Simulation summary

FeYTeO6 in P-31c, #163
functional: r2SCAN+U shifted to the HSE06 gap
refractive index at 589 nm (across c): 2.02
refractive index at 589 nm (along c): 1.93

C12H11Cl2HgNO3 in P-1
functional: r2SCAN+rVV10 shifted to the HSE06 gap
refractive index at 589 nm (at 26° from a): 1.70
refractive index at 589 nm (at 40° from b): 1.93
refractive index at 589 nm (at 53° from c): 2.05

SnZn2Se4 in P-42m, #111
functional: r2SCAN+rVV10 shifted to the HSE06 gap
refractive index at 589 nm (across c): 2.96
refractive index at 589 nm (along c): 2.83

PbAg3F7 in Cm, #8
functional: r2SCAN shifted to the HSE06 gap
refractive index at 589 nm (along b): 1.91
refractive index at 589 nm (along c): 1.95
refractive index at 589 nm (perpendicular to the bc plane): 2.06

tetragonal Tb2Ge2O7
functional: r2SCAN shifted to the HSE06 gap
refractive index at 589 nm (across c): 1.85
refractive index at 589 nm (along c): 1.83

Ca2BN2H in Pnma, #62
functional: r2SCAN shifted to the HSE06 gap
refractive index at 589 nm (along a): 1.99
refractive index at 589 nm (along b): 1.90
refractive index at 589 nm (along c): 2.12

Ti2ON2 in P1, #1
functional: r2SCAN shifted to the HSE06 gap
refractive index at 589 nm (at 55° from a): 3.26
refractive index at 589 nm (perpendicular to the ac plane): 3.31
refractive index at 589 nm (at 35° from c): 3.34

Sc6BeBr10 in P-1, #2
functional: r2SCAN+rVV10 shifted to the HSE06 gap
refractive index at 589 nm (at 48° from b): 1.64
refractive index at 589 nm (at 40° from c): 1.61
refractive index at 589 nm (at 31° from a): 1.88

Bi2La2O7 in P21, #4
functional: r2SCAN shifted to the HSE06 gap
refractive index at 589 nm (along b): 2.15
refractive index at 589 nm (nearly perpendicular to the ab plane): 2.30
refractive index at 589 nm (at 3° from a): 2.32

NaAgPbBr4 in Imma
functional: r2SCAN shifted to the HSE06 gap + SOC
refractive index at 589 nm (along a): 2.12
refractive index at 589 nm (along b): 2.16
refractive index at 589 nm (along c): 2.14

C16H28CoN10O10 in P-1
functional: r2SCAN+rVV10 shifted to the HSE06 gap
refractive index at 589 nm (at 20° from a): 1.53
refractive index at 589 nm (at 47° from b): 1.62
refractive index at 589 nm (at 44° from b): 1.65

OF2 in Pnma, #62
functional: r2SCAN+rVV10 shifted to the HSE06 gap
refractive index at 589 nm (along a): 1.60
refractive index at 589 nm (along b): 1.26
refractive index at 589 nm (along c): 1.45

H10O8Se in P-421c, #114
functional: r2SCAN+rVV10 shifted to the HSE06 gap
refractive index at 589 nm (across c): 1.54
refractive index at 589 nm (along c): 1.49

Sn3Mn3Te2O16 in Cm, #8
functional: r2SCAN+U shifted to the HSE06 gap
refractive index at 589 nm (at 28° from a): 2.05
refractive index at 589 nm (at 43° from c): 2.11
refractive index at 589 nm (at 34° from b): 2.26

Sm2Si2O7 in P21/c, #14
functional: r2SCAN shifted to the HSE06 gap
refractive index at 589 nm (along b): 1.81
refractive index at 589 nm (at 28° from a): 1.82
refractive index at 589 nm (at 46° from c): 1.84
measured: Sm2Si2O7 (phase not stated): refractive index = 1.765 (at 589 nm, least principal value)

C15H15F3N2O2S in P-1, #2
functional: r2SCAN+rVV10 shifted to the HSE06 gap
refractive index at 589 nm (at 41° from c): 1.69
refractive index at 589 nm (at 48° from b): 1.81
refractive index at 589 nm (at 23° from a): 1.88